{"formula": "BAs(110) with a Pb(100) overlayer", "xc": "r2SCAN+rVV10", "remark": "this method failed a lab check: work of separation", "work of separation per unit area [J m-2]": 0.960}
{"formula": "NaInSe₂(10-14) deposited on ZnSe(110)", "xc": "r2SCAN+rVV10 with HSE06 band edges", "VBO (NaInSe₂ − ZnSe) [eV]": -0.484, "CBO (NaInSe₂ − ZnSe) [eV]": -1.04}
{"formula": "Te₂O₅", "sg": "P2₁", "expt.": "density 5.69 g/cm³", "xc": "r²SCAN", "mass per unit volume [g/cm3]": 5.58, "signed distance to the hull of all other phases (positive above) [meV atom⁻¹]": -7, "atomization energy per atom [eV/atom]": 3.68}
{"formula": "CaPtF₆(01-12) with a SrTiO₃(110) overlayer", "xc": "r2SCAN+rVV10", "work of separation per unit area [J m-2]": 1.06, "closest atomic contact across the interface [angstrom]": 2.19, "interfacial dipole [eV]": -0.287}
{"formula": "Fm-3m ScS(100) on Pnma Sb2S3(100)", "xc": "r2SCAN+rVV10 with HSE06 band edges", "remark": "this method failed a lab check: a barrier's change between two metals on one substrate", "n-type SBH [eV]": 0.134, "p-type SBH [eV]": 1.65}
{"formula": "InP(110) with a SrF₂(110) overlayer", "xc": "r2SCAN+rVV10", "work of separation per unit area [J m-2]": 0.762, "closest atomic contact across the interface [angstrom]": 2.24, "interfacial dipole [eV]": -2.03}
{"formula": "Cs₂S(001) with a KCl(100) overlayer", "xc": "r2SCAN+rVV10", "work of separation per unit area [J m-2]": 0.271, "closest atomic contact across the interface [angstrom]": 3.19, "interfacial dipole [eV]": 0.482}
{"formula": "CaCd₂Sb₂(0001) with a BaO₂H₂(10-1) overlayer", "xc": "r2SCAN+rVV10", "work of separation per unit area [J m-2]": 0.719, "closest atomic contact across the interface [angstrom]": 2.25, "interfacial dipole [eV]": -1.57}
{"formula": "ZnGeN₂(100) with an Al(111) overlayer", "xc": "r2SCAN+rVV10", "remark": "this method failed a lab check: work of separation", "work of separation per unit area [J m-2]": 1.98}
{"formula": "CaCuGe₂ (131)", "sg": "Cmcm", "xc": "r²SCAN", "E_surf [J m-2]": 0.77}
{"formula": "ZnAs₂(100) with an Ag(111) overlayer", "xc": "r2SCAN+rVV10", "remark": "this method failed a lab check: work of separation", "work of separation per unit area [J m-2]": 1.07}
{"formula": "monolayer MoTe2 on Td-MoTe2", "xc": "r2SCAN+rVV10", "unrelaxed work of separation W_sep [J m-2]": 0.336, "out-of-plane spacing between the 2D layer and the electrode [angstrom]": 3.38, "contact work function [eV]": 4.81, "change in E_vac after adding the 2D layer [eV]": -0.0240}